{"compound": "SiO₂(101) (α-cristobalite, 4.9 single silanols/nm²)", "system": "band of the Ru-C stretch of CH bonded to two C and Ru (one mode per cell) at the reacting site before the step O-Ru(C5H5)* + H2O → O-Ru(OH)* + CpH (earlier: RuCp2 binds at O-H and loses Cp as CpH), in-plane cell area of 1.6 nm²", "method": "r2SCAN+rVV10", "remark": "less sure, as it couples to atoms that were held", "weight of the assigned motion in the band [%]": 69}